Within hybrid DFT (HSE06), the O vacancy paired with the O vacancy in Si<sub>2</sub>N<sub>2</sub>O [Cmc2<sub>1</sub>, orthorhombic] (charge +1, spin 1/2, about Cs symmetry, nucleus: Si with 1 O at 1.63 Å and 3 N at 1.72 to 1.75 Å, 2.99 Å from the atom with the most spin, mean of 2 alike) (remark: this charge is never the stable one) is found to have a net spin on the atom (in its Voronoi cell) of 0.005 electrons, a net s spin on the atom (in its PAW sphere) of 0.001 electrons, a net p spin on the atom (in its PAW sphere) of 0.002 electrons and a net d spin on the atom (in its PAW sphere) of 0.001 electrons.
the gas-phase dissociative ionization e⁻ + SiCl2(NHMe2) → SiCl(NHMe2)⁺ + Cl + 2 e⁻ was studied in ωB97M-V//ωB97X-D3(BJ) (remark: not checked against measurements), where its thermochemical threshold energy at 0 K equals 10.33 eV.
Within PBE0-D3(BJ), gaseous CoCl2(OH2) is found to have a shortest Co-Cl distance (centre to ligand) of 2.130 Å, a longest Co-Cl distance (centre to ligand) of 2.148 Å, a Co-O distance (centre to ligand) of 2.068 Å, an intrinsic atomic orbital charge on the central Co of 1.22 e and a Bader charge on the central Co of 1.22 e.
Within HSE06 (relaxed in HSE06), H interstitial in amorphous In-Ga-O (In:Ga = 1:2) (averaged across sites) (remark: a learned potential made the glass; not checked against measurements) is found to have a lowest single-hop barrier (charge +1, the proton moves to another O) of 0.76 eV.
Within RPBE//rev-vdW-DF2, the reaction NH3* + O* → NH2* + OH* on Si-terminated NbSi2(10-12) (remark: not checked against measurements; the surface itself rearranges) is found to have a reaction energy (each species adsorbed separately) of -0.17 eV.
Within scalar-relativistic PBE0, an isolated pair of neutral Ar and Ag atoms (lowest electronic state found, relative to the separate atoms) (remark: not checked against measurements) is found to have an interaction energy (0.6 Å apart) of 887.3 eV, an interaction energy (0.7 Å apart) of 530.2 eV, an interaction energy (0.8 Å apart) of 314.1 eV, an interaction energy (0.9 Å apart) of 191.9 eV, an interaction energy (1 Å apart) of 121.8 eV and an interaction energy (1.1 Å apart) of 79.82 eV.
missing oxygen atom in a low-density amorphous InGaZnO<sub>4</sub> network of 5.24 g/cm³ (averaged over samples) was studied in HSE06 (relaxed in HSE06) (remark: a learned potential made the glass; not checked against measurements; the RPA puts such levels lower in energy), where its transition level below conduction band (+2/0, between each charge's most stable site) equals 0.04 eV.
Within rev-vdW-DF2, substitutional As at a top-layer Si site of the Si-terminated NiSi<sub>2</sub>(111) surface (remark: this method missed its lab check on pure metals) is found to have a substitution energy (As taken from gaseous AsH3 minus 3/2 H2, Si returned to solid Si) of -1.07 eV and a segregation energy (from the like site 4.6 Å deep, negative if this site is favored) of -1.06 eV.
the gas-phase reaction Cu(P(CH3)3)Cp → CuCp + P(CH3)3 was studied in CCSD(T)//PBE0-D3(BJ) (remark: not checked against measurements), where its reaction enthalpy at 298 K equals 231.6 kJ/mol.
the intermediate in the aqueous cleavage of the Si-H bond of SiH(SiH3)2-H (a cluster model of silicon) by two HF (3 further explicit waters, etchant at 1 mol/L, its parts already together, associative path; at this point: adduct) was studied in ωB97M-V/SMD//B3LYP-D4, where its Si-H Wiberg bond order (bond to the leaving group) equals 0.62, its intrinsic atomic orbital charge on the central Si equals 0.46 e, its intrinsic atomic orbital charge on the leaving H equals -0.29 e and its Si-F Wiberg bond order (new bond) equals 0.31.
Within r2SCAN-D4//PBE0-D3(BJ), the gas-phase reaction Rh(Me-amd)(C2H4)2 + NH3 → Rh(NH2)(C2H4)2 + HMe-amd (Me-amd: N,N'-dimethylacetamidinato) (remark: not checked against measurements) is found to have a reaction enthalpy at 298 K of 123.9 kJ/mol.
Within transition-state theory on r2SCAN+rVV10, the reaction N-MoF5* + NH3 + NH3 → N-MoF4(NH2)* + NH3·HF (co-reactant's ligand exchange; following N-H* + MoF6 → N-MoF5* + HF; the grafted Mo is bonded to one N of the surface; one surface proton has also moved) on β-Si<sub>3</sub>N<sub>4</sub>(0001) terminated with 6.0 NH<sub>2</sub> and 6.0 NH groups per nm² (1.50 nm² slab cell) (remark: this method missed its lab check on barriers; the products lie above the transition state; the relay never takes the proton) is found to have a log10 of the rate constant of crossing the barrier in s⁻¹ (from the adsorbed state, 100 °C) of 2.4, a log10 of the rate constant of crossing the barrier in s⁻¹ (from the adsorbed state, 200 °C) of 4.3, a log10 of the rate constant of crossing the barrier in s⁻¹ (from the adsorbed state, 300 °C) of 5.6 and a log10 of the rate constant of crossing the barrier in s⁻¹ (from the adsorbed state, 400 °C) of 6.5.